r²SCAN run on wurtzite Al0.67Sc0.33N with Mg on 18.8% of the cation sites and compensating vacancies on 6.25% of the N sites, stress-free, one quasi-random Al23Sc16Mg9N45 cell, single domain (remark: not checked against measurements) finished: piezoelectric constant e33 = 2.70 C/m², piezoelectric constant e31 = -0.50 C/m², piezoelectric constant e15 = -0.18 C/m², piezoelectric constant e31,f of a clamped film = -2.90 C/m²
r²SCAN run on polar orthorhombic Hf0.5Zr0.5O2 (space group Pca2₁), (001) layer strained biaxially by 0%, random alloy modelled by a single Hf16Zr16O64 SQS, no domain walls, long axis as 1 and polarization direction as 3, fluorite taken as the nonpolar reference (remark: not checked against measurements) finished: piezoelectric constant e33 = -1.38 C/m², piezoelectric constant e31 = -1.87 C/m², piezoelectric constant e32 = -1.66 C/m², piezoelectric constant e15 = -0.30 C/m², piezoelectric constant e24 = 0.68 C/m²